First-principles data

formula; symmetry; functional; remark; alloy formation enthalpy from the Pm parent compounds Al4PAsBiSb and Al4NAsBiSb [meV per atom]
Al8PNAs2Bi2Sb2; Pm; r²SCAN; doubtful: the cell and its end members may not have kept one structure; 68.87